Calculated properties

With HSE06 at r²SCAN's lattice, we obtain for Sn_{In}-Be_{In} in InP (charge 0, Cs symmetry, local vibrational mode: the 3rd highest of 6) a harmonic wavenumber for a supercell of 64 lattice sites with single-k-point sampling of 409 1/cm.
Calculations on the band of the C-C stretch of CH bonded to two C and Ru (the lower in wavenumber of 2 such; one mode per cell) at the reacting site after the step RuCp2 → Ru(C5H5)* + C5H5* on bare Rh(111) (1.0 nm² cell) with DFT (PBEsol) (remark: such values missed their lab check in r2SCAN+rVV10; the product may have lower forms) yield a harm. freq. of 1114 1/cm.
Calculations on the band of the bend of CH bonded to two C and Cu (mixed with the bend of CH bonded to two C and Ru; the 6th highest in wavenumber of 8 such; one mode per cell) at the reacting site after the step RuCp2 → Ru(C5H5)* + C5H5* on bare (111)-oriented Cu (in-plane cell area of 0.9 nm²) with DFT (PBEsol) (remark: such values missed their lab check in r2SCAN+rVV10; the product may have lower forms) yield a harm. freq. of 776 1/cm.
With DFT (PBEsol), we obtain for the band of the antisymmetric deformation of GeH3 bonded to Ge (mixed with the antisymmetric deformation of GeH3 bonded to Si; 2 modes per cell) at the reacting site after the step Ge2H6(g) → GeH3* + GeH3* (at two bonded surface atoms (bare Si and bare Ge)) on otherwise hydrogen-covered silicon (110) face (in-plane cell area of 1.3 nm²) (remark: the product may have lower forms) an intensity-weighted harmonic frequency ΣI_iω_i/ΣI_i of 829 1/cm.
With HSE06 at r²SCAN's lattice, we obtain for Si_{In}-Ga_{In} in bixbyite In2O3 (Ia-3) (charge +1, C1 symmetry, local vibrational mode: the highest of 4 found about its light atoms, mainly a stretch of O-Si) (remark: its lab check passed, but had no case like this) a harm. freq. of 828 1/cm.
Calculations on H_{i}-Li_{Mg} in MgO (charge 0, Cs symmetry, local vibrational mode: the 2nd highest of 2, a bend or wag of H across its bond to O) with HSE06 at r²SCAN's lattice yield a harm. freq. of 1226 1/cm.
With r²SCAN+rVV10, we obtain for the band of the in-plane vibration of H bonded to three Mo (mixed with the up-and-down vibration of H bonded to three Mo; the 3rd highest in wavenumber of 3 such; 2 modes per cell) at the reacting site before the step SiH2* → SiH* + H* (earlier: SiH4 dissociates at its bond to H, then the fragment gives H to the face) on bare Mo(110) (1.1 nm² cell) (remark: such values missed their lab check in r2SCAN+rVV10) an intensity-weighted harmonic frequency ΣI_iω_i/ΣI_i of 790 1/cm and a harmonic frequency ω of the deuterated analog (D for H) of 559 1/cm.
With rev-vdW-DF2, we obtain for the band of the antisymmetric Si-C stretch of CH3 bonded to Si (mixed with the rock of CH3 bonded to Si; motion of the slab's own bonds; 2 modes per cell) at the reacting site after the step O-H* + SiMe3Cl → O-SiMe3* + HCl on amorphous SiO2 with 4.1 OH per nm² (1.5 nm² cell) (remark: such values missed their lab check in r2SCAN+rVV10; one small patch, and a learned potential made the glass; the product may have lower forms; less sure, as it couples to atoms that were held) an intensity-weighted harmonic frequency ΣI_iω_i/ΣI_i of 671 1/cm.
With HSE06 at r²SCAN's lattice, we obtain for Si_{Ga}-O_{As} in GaAs (charge +2, Cs symmetry, local vibrational mode: the 3rd highest of 4) a harmonic wavenumber for a supercell of 64 lattice sites with single-k-point sampling of 402 1/cm.
With DFT (PBEsol), we obtain for the band of the Ti-O stretch of O bonded to Mo and Ti (the lower in wavenumber of 2 such; one mode per cell) at the reacting site after the step MoO2Cl2 → MoO2Cl* + Cl* on bare (100) facet of TiN (in-plane cell area of 1.2 nm²) (remark: such values missed their lab check in r2SCAN+rVV10; the product may have lower forms) a harm. freq. of 357 1/cm.
Calculations on Ti_{Hf}-F_{O} in zircon-type HfSiO4 (charge -1, Cs symmetry, local vibrational mode: the only one, mainly a stretch of Si-F, in a phonon gap) with r2SCAN meta-GGA (remark: its lab check passed, but had no case like this) yield a harm. freq. of 757 1/cm and a harmonic LVM frequency ω with one ³⁰Si instead of ²⁸Si at a distance of 1.64 Å from the defect F atom of 747 1/cm.
Calculations on Sc_{Hf}-C_{O} in monoclinic HfO2 (P21/c) (charge +1, at a 3-fold site of O, C1 symmetry, local vibrational mode: the only one, mainly a stretch of O-C) with r2SCAN meta-GGA (remark: its lab check passed, but had no case like this; the ground state's spin is unsure) yield a harm. freq. of 1244 1/cm, a harmonic LVM frequency (defect carbon as ¹³C instead of ¹²C) of 1214 1/cm and a harmonic LVM frequency with one ¹⁶O located 1.32 Å from the defect C replaced by ¹⁸O of 1217 1/cm.
With RPBE at r²SCAN's lattice, we obtain for N_{O}-Ag_{Zn} in ZnO (charge -1, C3v symmetry, local vibrational mode: the only one, 2-fold degenerate) (remark: its lab check passed, but had no case like this) a harm. freq. of 627 1/cm.
Calculations on the band of the symmetric C-H stretch of CH3 bonded to Si (2 modes per cell) at the reacting site before the step O-H* + O-SiMe2(NMe2)* → (O)2SiMe2* + HNMe2 (earlier: SiMe2(NMe2)2 binds at O-H and loses NMe2 as HNMe2) on hydroxylated α-Al2O3(0001) surface with 15.3 bridging OH groups per nm² (in-plane cell area of 1.4 nm²) with rev-vdW-DF2 (remark: such values missed their lab check in r2SCAN+rVV10) yield an intensity-weighted harmonic frequency ΣI_iω_i/ΣI_i of 2927 1/cm.
With r²SCAN+rVV10, we obtain for the band of the antisymmetric N-H stretch of weakly hydrogen-bonded NH2 bonded to Si (3 modes per cell) at the reacting site before the step N-H* + Mo(NtBu)2(NMe2)2 → N-Mo(NtBu)2(NMe2)* + HNMe2 on β-Si3N4(0001) with 6.0 NH2 and 6.0 NH per nm² (1.5 nm² cell) (remark: such values missed their lab check in r2SCAN+rVV10) an intensity-weighted harmonic frequency ΣI_iω_i/ΣI_i of 3600 1/cm and a harmonic frequency ω of the deuterated analog (D for H) of 2654 1/cm.
Calculations on Te_{P}-N_{P} in GaP (charge +1, Cs symmetry, local vibrational mode: the highest of 3, mainly a stretch of Ga-N) with PBEsol at r²SCAN's lattice yield a harmonic wavenumber for a supercell of 64 lattice sites with single-k-point sampling of 497 1/cm.